DFT-r2SCAN predicts that TiS₂ [Pnma, orthorhombic] has a net magnetic moment of 0.00 μB per atom. the Boltzmann equation for a metal (r2SCAN, scaled by Ziman's formula, with PBEsol's spin-orbit correction) predicts that Si₅Te₆ [R3̄m, rhombohedral] has a phonon-limited resistivity at 77 K by Ziman's formula in r2SCAN, with any correction for spin-orbit coupling of 10.28 μΩ cm.